First-principles data

reaction Ni(tmeda)Cl2* → NiCl2* + tmeda* on Al/Ni-terminated NiAl(110), tmeda: tetramethylethylenediamine
functional: optB88-vdW//rev-vdW-DF2
remark: this method puts whole depositions too far uphill
energy of reaction with all species adsorbed separately: -0.79 eV

methyl-terminated amorphous SiO2 with residual OH (2.8 Si-CH3 and 1.4 OH per nm²), a model of SiOCH, reaction C-H* + RuO4 → C-(RuO4·H)* at a full inhibitor layer of (dimethylamino)dimethyl(octyl)silane (bound by SiMe2(nOct)(NMe2) + H* → SiC10H23* + C2H7N; 0.7 per nm²), in-plane cell area 1.45 nm²
functional: HSE06-D3(BJ)//r²SCAN+rVV10
remark: not checked against measurements; one patch of a glass that a learned potential made; the slab may have a lower form
ΔE_r for forming the adsorbed products from the non-interacting reactants: -1.65 eV

reaction AlCpI2* → AlCpI* + I* on Al-terminated γ-TiAl(110)
functional: RPBE//rev-vdW-DF2
remark: this method puts whole depositions too far uphill
energy of reaction with all species adsorbed separately: -0.43 eV

Si0.5Ge0.5(100)(2×1) with one H per dimer atom, etch step (*Si)2(*SiH)GeH + F2(g) → (*Si)2GeHF + *SiHF (F2 breaking the Ge-Si dimer bond), Ge site, starting bonds (Å): H 1.54, Si 2.40, Si 2.41, Si 2.44, cell 1.22 nm²
functional: HSE06-D3(BJ)//r²SCAN+rVV10
remark: not checked against measurements; one random arrangement of the alloy
reaction energy referenced to the separated reactants: -6.90 eV
E_rxn at the lowest-energy site found, separated reactants → product: -7.05 eV

clean (0001) surface of ruthenium, reaction HfCp(NMe2)3 → C11H22HfN3* + H* (by C-H scission; HfCp(NMe2)3 = (cyclopentadienyl)tris(dimethylamido)hafnium) at a full inhibitor layer of benzotriazole (bound by benzotriazole → C6H5N3*; 1.9 per nm²), less one molecule per cell,, in-plane cell area 1.57 nm²
functional: rev-vdW-DF2//r²SCAN+rVV10
remark: not checked against measurements
ΔE_r for forming the adsorbed products from the non-interacting reactants: -1.52 eV

otherwise clean GaAs(001)-c(4×4)α, reaction H* + H* → H2(g) (recombinative desorption) at the two atoms of one dimer (Ga-H and As-H), the dimer is the middle one of its block, 1.28 nm² cell
functional: r²SCAN+rVV10
remark: not checked against measurements; the surface rearranged as it relaxed
reaction energy ΔE_r to the isolated products: 0.07 eV
reaction energy ΔE before by-product desorption, products adsorbed: 0.00 eV
E_des (product): 0.07 eV

elementary step AlClI3* → AlClI2* + I* at the Al/Sc-terminated (111) surface of Al3Sc
functional: r²SCAN+rVV10//rev-vdW-DF2
remark: this method puts whole depositions too far uphill
energy of reaction with all species adsorbed separately: -0.85 eV

CHOH(a) → COH(a) + H(a) on the Al-terminated (001) face of θ-CuAl2
functional: optB88-vdW//rev-vdW-DF2
remark: not checked against measurements
energy of reaction with all species adsorbed separately: 0.98 eV